{"formula": "Ga₇P₃As₂Sb₂", "sg": "R3m", "case": "+2.4% shear deformation between [112̄0] and [0001]", "xc": "PET-OMat-S (machine-learned potential)", "lowest zone-center optical phonon frequency (negative if imaginary) [cm⁻¹]": 30.84}
{"formula": "NiRhIr₂", "sg": "I4̄m2", "xc": "RPA@r²SCAN", "heat of formation [eV per atom]": 0.00}